| compound | space group | theory | frequency of the lowest Γ-point optical mode (negative values denote imaginary frequencies) [1/cm] | orientationally averaged electronic relative permittivity ε$_{r}$,∞ | directionally averaged long-wavelength refractive index |
|---|---|---|---|---|---|
| orthorhombic CsAuS | Cmcm, orthorhombic | PBEsol+D3(BJ) | 26.83 | 5.076 | 2.253 |